Simulation summary

Crystal; Space group; Functional; E_form [eV per atom]
cesium barium magnesium fluoride CsBaMgF5; P4/nmm, #129; r2SCAN+rVV10; -3.8
HfPt6Sn intermetallic; P4/mmm, #123; DFT (r2SCAN); -0.8